Q: What does harmonic transition-state theory on optB88-vdW//rev-vdW-DF2 give for the reaction AlH2(Cp)* → AlH(Cp)* + H* on Al/Rh-terminated RhAl(110) (remark: the same calculation in rev-vdW-DF2 missed its lab check on barriers)?
A: The log10 of the forward rate constant in s⁻¹ (200 °C) is 12.6, the log10 of the forward rate constant in s⁻¹ (300 °C) is 12.7, the log10 of the forward rate constant in s⁻¹ (400 °C) is 12.8, the log10 of the backward rate constant in s⁻¹ (300 °C, per site at unit coverages) is 12.6 and the log10 of the reaction probability per collision from the gas (300 °C) is 0.0.

Q: What does harmonic transition-state theory on RPBE//rev-vdW-DF2 give for AlHI(ads) → AlH(ads) + I(ads) on Al-terminated θ-phase CuAl2(001)?
A: The log10 of the forward rate constant in s⁻¹ (200 °C) is 10.3, the log10 of the forward rate constant in s⁻¹ (300 °C) is 10.7, the log10 of the forward rate constant in s⁻¹ (400 °C) is 10.9 and the log10 of the backward rate constant in s⁻¹ (300 °C, per site at unit coverages) is 10.2.

Task: estimate the harmonic transition-state theory on optB88-vdW//rev-vdW-DF2 result for O2* -> 2 O* on Al-terminated RuAl(100) (remark: the same calculation in rev-vdW-DF2 missed its lab check on barriers; it probably has a faster way to split; the saddle is mainly another motion than the bond's breaking).
Answer: log10 of the forward rate constant in s⁻¹ (200 °C) 11.8, log10 of the forward rate constant in s⁻¹ (300 °C) 11.9, log10 of the forward rate constant in s⁻¹ (400 °C) 12.0, log10 of the backward rate constant in s⁻¹ (300 °C, per site at unit coverages) -21.0 and log10 of the reaction probability per collision from the gas (300 °C) 0.0

Q: What does harmonic transition-state theory on r2SCAN+rVV10//rev-vdW-DF2 give for the reaction Ru(EtCp)(dmpd)* → Ru(EtCp)* + dmpd* on Ru(0001) precovered with 1.3 (EtCp) per nm² (1.59 nm² cell, dmpd: 2,4-dimethylpentadienyl) (remark: the same calculation in rev-vdW-DF2 missed its lab check on clean surfaces' barriers; only an estimate, as no saddle converged; may be too fast, as any rise to the separated fragments isn't counted)?
A: The log10 of the forward rate constant in s⁻¹ (200 °C) is -9.8, the log10 of the forward rate constant in s⁻¹ (300 °C) is -5.7, the log10 of the forward rate constant in s⁻¹ (400 °C) is -2.7 and the log10 of the reaction probability per collision from the gas (300 °C, if the layer doesn't block it) is -10.2.

Q: What does harmonic transition-state theory on r2SCAN+rVV10//rev-vdW-DF2 give for the reaction CH3CH2CH* → CH3CH2C* + H* on Si-terminated tetragonal MoSi2(112) (remark: the same calculation in rev-vdW-DF2 missed its lab check on barriers)?
A: The log10 of the forward rate constant in s⁻¹ (200 °C) is 5.6, the log10 of the forward rate constant in s⁻¹ (300 °C) is 6.9, the log10 of the forward rate constant in s⁻¹ (400 °C) is 7.8 and the log10 of the backward rate constant in s⁻¹ (300 °C, per site at unit coverages) is 2.9.

Task: estimate the harmonic transition-state theory on RPBE//rev-vdW-DF2 result for IrH(PF3)3(a) → IrH(PF3)2(a) + PF3(a) on the iridium (111) surface (remark: the saddle is mainly another motion than the bond's breaking).
Answer: log10 of the forward rate constant in s⁻¹ (200 °C) 11.8, log10 of the forward rate constant in s⁻¹ (300 °C) 11.9, log10 of the forward rate constant in s⁻¹ (400 °C) 11.9 and log10 of the backward rate constant in s⁻¹ (300 °C, per site at unit coverages) 4.1

Q: What does harmonic transition-state theory on r2SCAN+rVV10//rev-vdW-DF2 give for the reaction CH3C* → CH2C* + H* on Si-terminated TaSi2(10-12) (remark: the same calculation in rev-vdW-DF2 missed its lab check on barriers)?
A: The log10 of the forward rate constant in s⁻¹ (200 °C) is 5.1, the log10 of the forward rate constant in s⁻¹ (300 °C) is 6.4, the log10 of the forward rate constant in s⁻¹ (400 °C) is 7.4 and the log10 of the backward rate constant in s⁻¹ (300 °C, per site at unit coverages) is 6.5.

Task: estimate the harmonic transition-state theory on optB88-vdW//rev-vdW-DF2 result for CH3NCH2* → CH3NCH* + H* on Si-terminated TiSi(210) (b < c < a) (remark: the same calculation in rev-vdW-DF2 missed its lab check on barriers).
Answer: log10 of the forward rate constant in s⁻¹ (200 °C) 6.1, log10 of the forward rate constant in s⁻¹ (300 °C) 7.4, log10 of the forward rate constant in s⁻¹ (400 °C) 8.2, log10 of the backward rate constant in s⁻¹ (300 °C, per site at unit coverages) 8.1 and log10 of the reaction probability per collision from the gas (300 °C) 0.0

Q: What does harmonic transition-state theory on optB88-vdW//rev-vdW-DF2 give for the reaction Ni(tmeda)Cl* → Ni(tmeda)* + Cl* on Ni-terminated δ-Ni2Si(100) (axes b < a < c) (tmeda: tetramethylethylenediamine) (remark: the same calculation in rev-vdW-DF2 missed its lab check on barriers)?
A: The log10 of the forward rate constant in s⁻¹ (200 °C) is 12.7, the log10 of the forward rate constant in s⁻¹ (300 °C) is 12.6, the log10 of the forward rate constant in s⁻¹ (400 °C) is 12.6 and the log10 of the backward rate constant in s⁻¹ (300 °C, per site at unit coverages) is 8.7.

Task: estimate the harmonic transition-state theory on r2SCAN+rVV10//rev-vdW-DF2 result for the reaction cyclo[CH2CH2CHCHCH]* → CpH* + H* on Si-terminated C54-TiSi2(111) (remark: the same calculation in rev-vdW-DF2 missed its lab check on barriers).
Answer: log10 of the forward rate constant in s⁻¹ (200 °C) 5.8, log10 of the forward rate constant in s⁻¹ (300 °C) 7.0, log10 of the forward rate constant in s⁻¹ (400 °C) 7.9 and log10 of the backward rate constant in s⁻¹ (300 °C, per site at unit coverages) 9.5

Q: What does harmonic transition-state theory on r2SCAN+rVV10//rev-vdW-DF2 give for acac* + H2O* → Hacac* + OH* on Mo(111) (Hacac: acetylacetone (enol), acac: acetylacetonate) (remark: the same calculation in rev-vdW-DF2 missed its lab check on barriers)?
A: The log10 of the forward rate constant in s⁻¹ (200 °C, per site at unit coverages) is 10.7, the log10 of the forward rate constant in s⁻¹ (300 °C, per site at unit coverages) is 10.9, the log10 of the forward rate constant in s⁻¹ (400 °C, per site at unit coverages) is 11.1 and the log10 of the backward rate constant in s⁻¹ (300 °C, per site at unit coverages) is 11.7.

Q: What does harmonic transition-state theory on RPBE//rev-vdW-DF2 give for the reaction CH3NH* → CH3* + NH* on Si-terminated IrSi(011) (axes b < a < c)?
A: The log10 of the forward rate constant in s⁻¹ (200 °C) is -16.3, the log10 of the forward rate constant in s⁻¹ (300 °C) is -11.2, the log10 of the forward rate constant in s⁻¹ (400 °C) is -7.6 and the log10 of the backward rate constant in s⁻¹ (300 °C, per site at unit coverages) is -7.3.

Q: What does harmonic transition-state theory on optB88-vdW//rev-vdW-DF2 give for the reaction star-C4* → CCC* + C* on Al-terminated γ-TiAl(110) (star-C4: three bare carbon atoms around a fourth) (remark: the same calculation in rev-vdW-DF2 missed its lab check on barriers)?
A: The log10 of the forward rate constant in s⁻¹ (200 °C) is 2.6, the log10 of the forward rate constant in s⁻¹ (300 °C) is 4.5, the log10 of the forward rate constant in s⁻¹ (400 °C) is 5.9 and the log10 of the backward rate constant in s⁻¹ (300 °C, per site at unit coverages) is 0.3.

Q: What does harmonic transition-state theory on optB88-vdW//rev-vdW-DF2 give for the dissociation of adsorbed CH3N(CH)CH2CH2N(CH3)CH3 into adsorbed CH3N(C)CH2CH2N(CH3)CH3 and H on the Al/Ni-terminated NiAl(110) surface (remark: the same calculation in rev-vdW-DF2 missed its lab check on barriers)?
A: The log10 of the forward rate constant in s⁻¹ (200 °C) is 5.6, the log10 of the forward rate constant in s⁻¹ (300 °C) is 7.1, the log10 of the forward rate constant in s⁻¹ (400 °C) is 8.2 and the log10 of the backward rate constant in s⁻¹ (300 °C, per site at unit coverages) is 5.6.

Q: What does harmonic transition-state theory on RPBE//rev-vdW-DF2 give for cleavage of bromine from surface-bound AlBrCl, with AlCl and Br both staying adsorbed, on Al3Ti(110) terminated by aluminum?
A: The log10 of the forward rate constant in s⁻¹ (200 °C) is 9.8, the log10 of the forward rate constant in s⁻¹ (300 °C) is 10.3, the log10 of the forward rate constant in s⁻¹ (400 °C) is 10.7 and the log10 of the backward rate constant in s⁻¹ (300 °C, per site at unit coverages) is 11.8.

Task: estimate the harmonic transition-state theory on rev-vdW-DF2 result for the reaction SiH2N(CH3)2* → SiHN(CH3)2* + H* on Si-terminated ZrSi2(021) (axes c < a < b) (remark: this method missed its lab check on barriers).
Answer: log10 of the forward rate constant in s⁻¹ (200 °C) 8.9, log10 of the forward rate constant in s⁻¹ (300 °C) 9.6, log10 of the forward rate constant in s⁻¹ (400 °C) 10.1 and log10 of the backward rate constant in s⁻¹ (300 °C, per site at unit coverages) 6.9

Q: What does harmonic transition-state theory on optB88-vdW//rev-vdW-DF2 give for the reaction chain-C6* → CCCCC* + C* on Si-terminated tetragonal WSi2(112) (chain-C6: a chain of bare carbon atoms) (remark: the same calculation in rev-vdW-DF2 missed its lab check on barriers; the surface itself rearranges; only an estimate, as no saddle converged)?
A: The log10 of the forward rate constant in s⁻¹ (200 °C) is -4.6, the log10 of the forward rate constant in s⁻¹ (300 °C) is -1.4, the log10 of the forward rate constant in s⁻¹ (400 °C) is 0.9 and the log10 of the backward rate constant in s⁻¹ (300 °C, per site at unit coverages) is 3.7.

Task: estimate the harmonic transition-state theory on rev-vdW-DF2 result for cleavage of hydrogen from surface-bound PH3, with PH2 and H both staying adsorbed, on CoSi2(111) terminated by silicon (remark: this method missed its lab check on barriers).
Answer: log10 of the forward rate constant in s⁻¹ (200 °C) 4.6, log10 of the forward rate constant in s⁻¹ (300 °C) 6.0, log10 of the forward rate constant in s⁻¹ (400 °C) 7.1, log10 of the backward rate constant in s⁻¹ (300 °C, per site at unit coverages) 4.2 and log10 of the reaction probability per collision from the gas (300 °C) -0.5

Task: estimate the harmonic transition-state theory on r2SCAN+rVV10//rev-vdW-DF2 result for the reaction cyclo[CH2CH2CH2CH2CH2]* → cyclo[CH2CH2CH2CH2CH]* + H* on Hf/N-terminated HfN(100) (remark: the same calculation in rev-vdW-DF2 missed its lab check on barriers; the program warned about an electronic state).
Answer: log10 of the forward rate constant in s⁻¹ (200 °C) 0.8, log10 of the forward rate constant in s⁻¹ (300 °C) 2.8, log10 of the forward rate constant in s⁻¹ (400 °C) 4.2, log10 of the backward rate constant in s⁻¹ (300 °C, per site at unit coverages) -2.6 and log10 of the reaction probability per collision from the gas (300 °C) -8.0

Task: estimate the harmonic transition-state theory on rev-vdW-DF2 result for the reaction Ta((CH3)3CN)(N(CH3)2)N* → Ta((CH3)3CN)(N(CH3)2)* + N* on N-terminated ε-TaN(10-11) (remark: this method missed its lab check on barriers).
Answer: log10 of the forward rate constant in s⁻¹ (200 °C) 0.3, log10 of the forward rate constant in s⁻¹ (300 °C) 2.6, log10 of the forward rate constant in s⁻¹ (400 °C) 4.1 and log10 of the backward rate constant in s⁻¹ (300 °C, per site at unit coverages) 8.5

Q: What does harmonic transition-state theory on r2SCAN+rVV10//rev-vdW-DF2 give for the reaction CH2CHC(O)CHCCHC* → CHCHC(O)CHCCHC* + H* on Ni(111) (remark: the same calculation in rev-vdW-DF2 missed its lab check on barriers)?
A: The log10 of the forward rate constant in s⁻¹ (200 °C) is 3.8, the log10 of the forward rate constant in s⁻¹ (300 °C) is 5.4, the log10 of the forward rate constant in s⁻¹ (400 °C) is 6.6 and the log10 of the backward rate constant in s⁻¹ (300 °C, per site at unit coverages) is 5.6.

Q: What does harmonic transition-state theory on r2SCAN+rVV10//rev-vdW-DF2 give for breakdown of COOH already adsorbed on Co/Si-terminated CoSi(100) into CO* and OH* (remark: the same calculation in rev-vdW-DF2 missed its lab check on barriers; the saddle is mainly another motion than the bond's breaking; the slab's lower magnetic state isn't used)?
A: The log10 of the forward rate constant in s⁻¹ (200 °C) is 5.6, the log10 of the forward rate constant in s⁻¹ (300 °C) is 7.0 and the log10 of the forward rate constant in s⁻¹ (400 °C) is 8.0.

Task: estimate the harmonic transition-state theory on r2SCAN+rVV10//rev-vdW-DF2 result for CH3CHCH(ads) → CH3CCH(ads) + H(ads) on Si-terminated PtSi(011) (axes b < a < c) (remark: the same calculation in rev-vdW-DF2 missed its lab check on barriers).
Answer: log10 of the forward rate constant in s⁻¹ (200 °C) -2.2, log10 of the forward rate constant in s⁻¹ (300 °C) 0.3, log10 of the forward rate constant in s⁻¹ (400 °C) 2.0 and log10 of the backward rate constant in s⁻¹ (300 °C, per site at unit coverages) -1.5

Task: estimate the harmonic transition-state theory on optB88-vdW//rev-vdW-DF2 result for *C2H5 → *CH3CH + *H over Rh(211) (remark: the same calculation in rev-vdW-DF2 missed its lab check on barriers).
Answer: log10 of the forward rate constant in s⁻¹ (200 °C) 10.3, log10 of the forward rate constant in s⁻¹ (300 °C) 10.8, log10 of the forward rate constant in s⁻¹ (400 °C) 11.1 and log10 of the backward rate constant in s⁻¹ (300 °C, per site at unit coverages) 8.2